crystal  symmetry  functional  mean atomic volume [Å^3/atom]
Cu2PdCl4  C2/m  HSEsol  20.7